Computed values

- V2MoCr [Fm-3m, no. 225], +1.5% uniaxial strain along [110], other dimensions held: DFT (r2SCAN) (remark: without LO-TO splitting) highest optical phonon frequency at Γ 301 cm⁻¹